Q: What does LAK on r2SCAN geometries give for a Zn atom (bonded to 4 O; 2.90 Å from the defect) at an O vacancy holding one H (charge +1; as H on metal; the missing O was bonded to 2 In, 1 Ga and 1 Zn; nearest metals In at 2.0 Å, In at 2.2 Å, Ga at 2.3 Å, Zn at 2.9 Å and Ga at 3.3 Å) in amorphous InGaZnO_x (In/Ga/Zn molar ratio 3/1/2) (remark: such values missed their lab check; a learned potential made the glass)?
A: The ⁶⁷Zn quadrupole coupling constant (C_Q) is -31.1 MHz.

Task: estimate the ωB97M-V//ωB97X-D3(BJ) result for the gas-phase dissociation SnMe3Br⁺ → SnMe3 + Br⁺ (remark: not checked against measurements).
Answer: D(0 K) 6.26 eV

Task: estimate the ωB97M-V//ωB97X-D3(BJ) result for gaseous CF2Br (name: bromodifluoromethyl radical).
Answer: Br 4p weight in the excess-electron MO of the relaxed anion 65 %, C 2p weight in the excess-electron MO of the relaxed anion 16 %, C 2s weight in the excess-electron MO of the relaxed anion 10 %, F 2p weight in the excess-electron MO of the relaxed anion 7 % and r.m.s. radius of the attached electron's orbital in the geometry-optimised anion 1.8 Å

Task: estimate the a collision-limit estimate on PBE0-D3(BJ) with Lindemann falloff result for the gas-phase reaction CF4 → CF3 + F (remark: not checked against measurements).
Answer: log10 of the upper limit to the rate constant in s⁻¹ at 300 °C in 100 Pa of N2 -31.9

Task: estimate the HSE06 ΔSCF on r2SCAN geometries result for an O atom (neighbours Ga at 1.92 Å (which has 6 O), In at 2.01 Å (5 O), In at 2.28 Å (6 O); 2.87 Å from the defect) at an O vacancy holding one H (charge +1; as H on metal; the missing O was bonded to 1 In, 1 Ga and 2 Zn; nearest metals Zn at 1.9 Å, Zn at 1.9 Å, In at 2.3 Å, Ga at 2.9 Å and Ga at 3.6 Å) in amorphous InGaZnO_x (In/Ga/Zn molar ratio 1/1/2) (remark: not checked against measurements; a learned potential made the glass; without the cell's charged background, about 0.2 eV higher per unit of positive charge).
Answer: O 1s core-level binding energy shift relative to the O average in the defect-free film -0.96 eV

Task: estimate the r2SCAN meta-GGA result for Si substituting for Ti at the coincidence interface of C54 TiSi2(001) with Ta-terminated WC-type TaN(0001) (substituting on the most compressed Ti site, one antisite atom per 1.38 nm², matched at 7:19 surface cells, rotated by 4.2°, TaN strained by -1.2% and -1.8%, with a the shortest axis and c the longest) (remark: not checked against measurements; an idealized interface, with no sites tried inside the TaN; the host has moments that may be an artifact).
Answer: impurity segregation energy with respect to a substitutional lattice site in bulk TiSi2 (negative if bound) -0.74 eV

Task: estimate the RPBE on r2SCAN+rVV10 geometries result for one Ir atom on free-standing pristine hexagonal bilayer SiO2 (remark: the same calculation in r2SCAN+rVV10 missed its lab check; the top is a crossing of two electronic states).
Answer: saddle-point energy for passing through, measured from the free-atom limit 1.05 eV

Task: estimate the ωB97M-V//ωB97X-D3(BJ) result for the gas-phase dissociative electron attachment e⁻ + YOBr → YBr⁻ + O (remark: not checked against measurements).
Answer: Eth (thermochemical, 0 K) 5.98 eV

Task: estimate the r2SCAN+rVV10 result for (cyclopentadienyl)trimethoxohafnium adsorbed on a full inhibitor layer of acetylacetone (enol) (bound by Hacac → C5H7O2* + ½ H2; 2.5 per nm²), less one molecule per cell, on clean Ru(0001) (1.57 nm² surface unit cell) (remark: not checked against measurements).
Answer: E_ads of the molecule (negative = bound) -1.21 eV

Q: What does transition-state theory on r2SCAN+rVV10 give for dimethylbis(methylcyclopentadienyl)hafnium adsorbed on a full inhibitor layer of acetic acid (bound by AcOH + OH* → C2H3O2* + H2O; 6.7 per nm²) on amorphous HfO2 with 6.7 OH per 100 Å² of surface (1.19 nm² surface unit cell) (remark: not checked against measurements; one patch of a glass that a learned potential made; with estimated vibrations)?
A: The activation energy for molecular desorption from the Arrhenius equation at 250 °C is 0.73 eV, the log10 of the desorption prefactor of the molecularly adsorbed species in s⁻¹ at 250 °C is 18.4, the log10 of the rate coefficient for molecular desorption in s⁻¹ at 150 °C is 9.7, the log10 of the rate coefficient for molecular desorption in s⁻¹ at 250 °C is 11.4 and the log10 of the rate coefficient for molecular desorption in s⁻¹ at 350 °C is 12.5.

Q: What does optB86b-vdW on r2SCAN geometries give for a tungsten atom occupying a tantalum lattice site (WTa) in TaSi2 (#180) (remark: not checked against measurements)?
A: The solution energy of W relative to bulk W and bulk Ta is 0.68 eV.

Q: What does r2SCAN + T-matrix and Boltzmann transport give for a substitutional magnesium impurity (MgSi) in diamond cubic Si (1E20 defects/cc, defect charge -2, free-carrier scattering off) (remark: this method missed its lab check on dopants that give free carriers)?
A: The κL reduction at room temperature is 46 % and the additional thermal resistivity at room temperature is 5.1 m K/kW.

Q: What does r2SCAN meta-GGA give for a carbon interstitial (C_i) in α-Al2O3 (#167) (net spin moment: 0 μB for charge +4, 1 μB for charge +3, metastable defect configuration for charge +4) (remark: the same atoms are lower as another defect; an unsure charge correction; such energies were too low in their lab check)?
A: The vertical emission energy for radiative electron capture at charge state +4 is 3.87 eV and the vertical absorption energy for exciting a valence band electron to the defect at charge +4 is 3.28 eV.

Task: estimate the r2SCAN+rVV10 result for a vacuum-separated ZrO2 (011) slab containing 8 cation layers and constructed from the monoclinic structure (space group P21/c) (1 H2O adsorbed on each surface per 38 Å² cell) (remark: not checked against measurements; sensitive to the arrangement of H).
Answer: absolute difference in E_vac between the top and bottom surfaces 0.00 eV and change in ionization potential relative to the bare film (from the bulk VBM, averaged over both surfaces) -0.13 eV

Q: What does scalar-relativistic LDA give for a neutral Cr atom interacting with a neutral Se atom in vacuum (lowest state found, referenced to the free atoms) (remark: not checked against measurements)?
A: The E_int at R = 0.25 Å is 8620.7 eV, the E_int at R = 0.3 Å is 5621.9 eV, the E_int at R = 0.35 Å is 3884.9 eV, the E_int at R = 0.4 Å is 2649.5 eV, the E_int at R = 0.45 Å is 1841.8 eV and the E_int at R = 0.5 Å is 1320.7 eV.

Q: What does DFT-LDA give for Sc-substituted rutile TiO2 (8-f.u. supercell, 2 Sc_Ti, 1 oxygen vacancy) (fully strained (110) epilayer on SnO2, lowest-energy configuration sampled, SG Cm, axes as in ideal rutile, a ≤ b) (remark: the same calculation in r2SCAN+rVV10 missed its lab check; for one orientation of the dopants; r2SCAN+rVV10 missed a lab check of how strain shifts anatase's soft mode; undoped rutile TiO2 comes out much too soft)?
A: The ω_soft (E ∥ a) is 124 cm-1, the soft-mode frequency along the b axis is 148 cm-1, the soft-mode frequency along the c axis is 91 cm-1, the soft-mode fraction of the ionic dielectric tensor component ε_ion,aa is 0.16, the proportion of the ionic dielectric response along b arising from the soft phonon is 0.21 and the soft-mode fraction of the ionic dielectric tensor component ε_ion,cc is 0.23.

Task: estimate the r2SCAN meta-GGA result for Rh (Fm-3m) (in biaxial tension in (100), equal strains in the plane, free along its normal) (remark: run without spin, though a magnetic state lies lower at the highest stress; past the first instability in r2SCAN).
Answer: εzz at εxx = εyy = 8% -7.4 %, εzz at εxx = εyy = 9.3% -8.9 %, εzz at εxx = εyy = 10% -9.8 %, εzz at εxx = εyy = 10.5% -10.7 %, εzz at εxx = εyy = 11% -11.5 % and εzz at εxx = εyy = 12% -13.7 %

Task: estimate the r2SCAN meta-GGA result for an O atom (bonded to 2 In, 1 Ga and 1 Zn at 1.98 to 2.22 Å) in amorphous InGaZnO_x (In/Ga/Zn molar ratio 2/2/1) (quenched, defect-free, sample ID 6) (remark: such values missed their lab check; a learned potential made the glass).
Answer: ¹⁷O quadrupole coupling constant (C_Q) -2.45 MHz and EFG asymmetry parameter η 0.65

Task: estimate the RPBE on rescaled rev-vdW-DF2 geometries result for Si-terminated MnP-type RhSi(011) with Ti substituted for one Rh atom 0.5 Å below the surface (unit cell with b < a < c) (remark: the same calculation in rev-vdW-DF2 missed its lab check on pure metals).
Answer: reaction energy ΔE for host + Ti(s) → Ti-substituted host + Rh(s) 1.11 eV and energy of segregation from the corresponding site 3.3 Å deep to this site (negative if favorable) 0.25 eV

Q: What does rev-vdW-DF2 give for AlH3(N(CH3)3) adsorbed on Al/Ni-terminated NiAl(110) precovered with 1.2 iPr-amd per nm² (1.64 nm² cell, iPr-amd: N,N'-diisopropylacetamidinate)?
A: The adsorbate net charge from Bader charge analysis is 0.34 e, the change in surface work function after adsorption is -0.48 eV and the wavenumber of the stiffest harmonic adsorbate mode is 3057 cm-1.

Q: What does r2SCAN + SOC give for A15 Nb3Al (structure optimized with r2SCAN) (remark: the lattice has imaginary phonons at 295 K in one or more functionals)?
A: The product of bulk resistivity and electron mean free path, ρ₀λ, for constant mean free path is 8.06 ×10⁻¹⁶ Ω m².

Q: What does optB88-vdW//r2SCAN+rVV10 give for (cyclopentadienyl)tris(dimethylamido)hafnium adsorbed on a full inhibitor layer of 1-octanethiol (bound by OctSH → C8H17S* + ½ H2; 6.1 per nm²) on clean Cu(111) (1.48 nm² surface unit cell) (remark: not checked against measurements)?
A: The E_ads of the molecule (negative = bound) is -0.72 eV.

Task: estimate the rev-vdW-DF2 result for Ta(NH3)Cl3* dissociation to Ta(NH2)Cl3* + H* over ε-TaN(10-11) with N termination (remark: this method missed its lab check; further bonds break past the saddle).
Answer: forward barrier Ea,fwd, referenced to the adsorbed reactant 0.66 eV

Q: What does PBE0-D3(BJ)/SMD//B3LYP-D4 give for the aqueous cleavage of the Si-H bond of Si(SiH3)(CH3)(OH)-H (a cluster model of silicon with carbon) by HF2⁻ (extra explicit waters: 3, etchant: 1 M, mechanism: associative) (remark: this method missed its lab check)?
A: The G(reactant complex) − G(separated reactants) at 25 °C is 19.3 kJ/mol, the Gibbs free energy of the first transition state (Si-F bond formation and 2 H transfers) relative to the separated reactants at 25 °C is 63.3 kJ/mol, the G(adduct intermediate) − G(separated reactants) at 25 °C is 48.0 kJ/mol, the Gibbs free energy of TS2 (Si–H bond cleavage with H transfer) relative to the separated reactants at 25 °C is 61.6 kJ/mol and the product-complex free energy at 25 °C, referenced to the free reactants is -62.5 kJ/mol.

Q: What does ωB97M-V//ωB97X-D3(BJ) give for the Sb⁻ + I dissociation channel of gas-phase SbI⁻ (remark: not checked against measurements)?
A: The D(0 K) is 2.65 eV.

Q: What does r2SCAN-D4/SMD//B3LYP-D4 with no outer waters and a literature proton hydration energy give for the ionization equilibrium [Cr(OH)2(H2O)4]⁺ ⇌ H⁺ + [Cr(OH)3(H2O)3] in aqueous media (remark: the same calculation in ωB97M-V/SMD missed its lab check; the method's mean absolute error on like measurements is 4.0 log units)?
A: The negative base-10 logarithm of the acid dissociation constant at 25 °C is 7.0.

Q: What does r2SCAN+rVV10 give for wurtzite AlN with Ca on 2.08% of the cation sites and O on 2.08% of the anion sites (stress-free, one quasi-random Al47CaN47O cell)?
A: The effective CN of O is 3.5 and the mean interatomic distance from O to its bonded neighbors is 1.898 Å.

Q: What does RPBE//r2SCAN+rVV10 give for H2O adsorbed on a full inhibitor layer of hexafluoroacetylacetone (enol) (bound by Hhfac → C5HO2F6* + ½ H2; 2.0 per nm²) on clean W(110) (1.48 nm² surface unit cell) (remark: r2SCAN+rVV10 missed its lab check on layers' densities and losses)?
A: The E_ads of the molecule (negative = bound) is -0.42 eV.

Task: estimate the DFT (PBEsol) result for TiO2 (rutile) (fully strained epitaxial (101) film on WO2, P1 phase, ideal rutile axes, monodomain, T = 0 K, fixed strain) (remark: the same calculation in r2SCAN+rVV10 missed its lab check; undoped rutile TiO2 comes out much too soft).
Answer: lowest principal static k-value 62.5, intermediate principal static dielectric constant 77.3 and largest principal static dielectric constant 155

Task: estimate the ωB97M-V//ωB97X-D3(BJ) result for gaseous GeOF⁺ (cation of: fluorooxogermanium).
Answer: 2S+1 (ground state) 1

Task: estimate the rev-vdW-DF2//r2SCAN+rVV10 result for the reaction CH3* + H* → CH4(g) (recombinative desorption) at two neighbouring top atoms (Al-CH3 and Ga-H) on GaN(0001) with co-adsorbed H on surrounding sites (three-quarters of the surface atoms H-terminated, A = 1.05 nm² per cell) (remark: not checked against measurements).
Answer: ΔE_rxn (separated products) 1.80 eV

Q: What does rev-vdW-DF2 give for surface-bound SiO on silicon-terminated tetragonal WSi2(112)?
A: The ΔZPVE on adsorption is 0.04 eV, the adsorbate net charge from Bader charge analysis is -0.84 e, the change in work function due to adsorption of one adsorbate per 1.24 nm² is 0.16 eV and the wavenumber of the stiffest harmonic adsorbate mode is 627 cm-1.